Calculated properties

Formula	Symmetry	System	Method	Remark	Result
Al2Fe3Si	P-3m1	ε_biax = +2% in the (0001) plane	WC	-	DOS within ~0.2 eV of EF 0.986 states/eV per atom; spin polarization P close to the Fermi level -26.55 %; maximum spin magnetic moment on a single atom 0.284 μB
Ag3Pt6Ru	P3m1	-	HSE06 hybrid DFT	-	DOS within ~0.2 eV of EF 0.658 states/eV per atom
Ge3Se4	C2/m	ε_biax = -0.8% in the (010) plane	r2SCAN meta-GGA	-	DOS within ~0.2 eV of EF 0.345 states/eV per atom; strain energy 0.994 meV atom⁻¹; mean biaxial stress (tension positive) -0.768 GPa
CCrFe2Sn	P4/mmm	ε_biax = +2% in the (001) plane	DFT (PBEsol)	-	DOS within ~0.2 eV of EF 0.773 states/eV per atom; spin polarization P close to the Fermi level -26.58 %; maximum spin magnetic moment on a single atom 1.440 μB; orbital moment m_orb of the most strongly magnetic element 0.025 μB; strain energy 8.316 meV atom⁻¹; mean biaxial stress (tension positive) 6.813 GPa
CoMn2O4S2	Cm	-1.6% strain applied along the [010] axis	DFT-LDA	-	DOS within ~0.2 eV of EF 0.415 states/eV per atom; spin polarization P close to the Fermi level 65.95 %; maximum spin magnetic moment on a single atom 2.629 μB
BaSrHg2Sb2	P-3m1	-	DFT-LDA	-	DOS within ~0.2 eV of EF 0.371 states/eV per atom
Mo7Ti	Cmmm	(100) biaxial strain, ε∥ = -3%, ε⊥ = 0	DFT-LDA	-	DOS within ~0.2 eV of EF 0.675 states/eV per atom
NbRu3VW	P4mm	with the lattice vectors of TaNbWRu3	TM	-	DOS within ~0.2 eV of EF 0.943 states/eV per atom
ordered In0.5Al0.5Te	R-3m	-	TASK	-	DOS within ~0.2 eV of EF 0.086 states/eV per atom
CaFe2Si2	I4/mmm	pressurized to 2 GPa	SCAN	-	DOS within ~0.2 eV of EF 0.406 states/eV per atom; spin polarization P close to the Fermi level 50.86 %; maximum spin magnetic moment on a single atom 2.167 μB
FeS	P-6m2	-	DFT (PBEsol)	not the ground state	DOS within ~0.2 eV of EF 0.909 states/eV per atom; average Fermi velocity 3.161 10⁵ m/s; spin polarization P close to the Fermi level -11.26 %; isotropic shear modulus μ (Hill approximation) 51.96 GPa; E_VRH 133.7 GPa; elastic modulus C11 181.7 GPa
Pt6SnTa	P4/mmm	-	TM	-	DOS within ~0.2 eV of EF 0.520 states/eV per atom
O3SrTa	I4/mcm	-	HSE06 hybrid DFT	-	DOS within ~0.2 eV of EF 0.200 states/eV per atom
Pt2HgSn4	R-3m	-	r2SCAN+rVV10	-	DOS within ~0.2 eV of EF 0.328 states/eV per atom
Bi2CoHf3Zr3	P-62m	-	DFT-LDA	-	DOS within ~0.2 eV of EF 0.793 states/eV per atom
AsAuSr	P-6m2	ε_biax = +1.2% in the (0001) plane	r2SCAN+SOC	-	DOS within ~0.2 eV of EF 0.166 states/eV per atom; average Fermi velocity 3.630 10⁵ m/s
Fe3Ir	P4/mmm	(001) biaxial strain, ε∥ = +3.6%, ε⊥ = 0	PBEsol+SOC	-	DOS within ~0.2 eV of EF 0.686 states/eV per atom; maximum spin magnetic moment on a single atom 2.765 μB; maximum absolute local orbital moment 0.108 μB
HfPt4ScSi2	Amm2	-	r2SCAN meta-GGA	-	DOS within ~0.2 eV of EF 0.293 states/eV per atom; isotropic shear modulus μ (Hill approximation) 87.01 GPa; E_VRH 228.8 GPa; Poisson's ratio (Voigt–Reuss–Hill average) 0.315; longitudinal sound speed in the polycrystalline material 4.819 km/s; S-wave velocity of the polycrystalline material 2.506 km/s
CInY2	P63/mmc	-	MS0	-	DOS within ~0.2 eV of EF 0.708 states/eV per atom
ordered VMn2Ge0.5Si0.5	P4/mmm	-	HSE12	-	DOS within ~0.2 eV of EF 0.443 states/eV per atom; isotropic shear modulus μ (Hill approximation) 58.74 GPa; E_VRH 164.3 GPa; elastic modulus C11 339.8 GPa; elastic modulus C12 285.5 GPa; elastic modulus C13 182.5 GPa
SrCaAu2Ga2	P-3m1	-	r2SCAN meta-GGA	doubtful: the k-mesh, or the interpolation on it, may be too coarse	DOS within ~0.2 eV of EF 0.527 states/eV per atom
NbSe6W2	Cm	-	optB86b-vdW	-	DOS within ~0.2 eV of EF 0.416 states/eV per atom
BaBiCaO6Sn	F-43m	pressurized to 3 GPa	TPSS	-	DOS within ~0.2 eV of EF 0.108 states/eV per atom
ZrGe	Pnma	-2.25% biaxial strain in the (001) plane	r2SCAN meta-GGA	-	DOS within ~0.2 eV of EF 0.203 states/eV per atom; strain energy 17.25 meV atom⁻¹; mean biaxial stress (tension positive) -6.808 GPa